gas-phase dissociative ionization e⁻ + Sc(OH)(OiPr)2 → Sc(OH)(OiPr)⁺ + OiPr + 2 e⁻ by r2SCAN-D4//ωB97X-D3(BJ) (remark: not checked against measurements) -> 0 K thermochemical limit for the reaction 10.42 eV
surface reaction cyclo[CH(O)CHCH2CH2CHCH](ads) → cyclo[CH(O)CHCHCH2CHCH](ads) + H(ads) on Ir(100) by harmonic transition-state theory on RPBE//rev-vdW-DF2 -> log10 of the forward rate constant in s⁻¹ at 200 °C 8.5, log10 of the forward rate constant in s⁻¹ at 300 °C 9.2, log10 of the forward rate constant in s⁻¹ at 400 °C 9.7, log10 of the reverse reaction rate per site in s⁻¹ at unit coverages and 300 °C 4.7
Ge(110):H (1 H per top Ge), etch step (*Ge)(*GeH)Ge(OH)2 + H2O(g) + H2O(g) → (*Ge)Ge(OH)3 + *GeH2 + H2O(g) (H2O breaking the Ge-Ge chain bond, with a second H2O as the proton's relay; once the site has reacted with 1 H2O), lateral cell size: 1.36 nm² by HSE06-D3(BJ)//r2SCAN+rVV10 with a ωB97M-V cluster correction (remark: not checked against measurements) -> combined adsorption energy E_ads of both molecules in the pre-reaction complex (negative if favourable) -0.93 eV, energy of the separated products relative to the separated reactants 0.52 eV, relative energy of the adsorbed product state (separated reactants = 0) 0.19 eV, energy required to desorb the volatile reaction product 0.33 eV
the gas-phase protolysis Ga(C2H5)I2 + HI → GaI3 + C2H6 by PW6B95-D3(BJ)//ωB97X-D3(BJ) (remark: the same calculation in ωB97M-V missed its lab check on activation energies) -> enthalpy barrier at 298 K with respect to the free reactants on the singlet potential energy surface 42.9 kJ mol⁻¹